Computed values

PdNiSi2 (P21/m), +1.5% biaxial strain in the (001) plane | PBEsol | longest distance from Pd to its first shell of neighbours: 2.821 Å | strain normal to the (001) plane: -1.576 %